Calculated properties

compound; system; theory; remark; shortest bond from adsorbate H to surface Ru [Å]
atomic H adsorbed on Ru(10-15) precovered with 5.9 C2H5 per nm²; 1.35 nm² cell; rev-vdW-DF2; "the layer rearranges into a lower form than its reference; the search may have missed a lower arrangement of the layer"; 1.78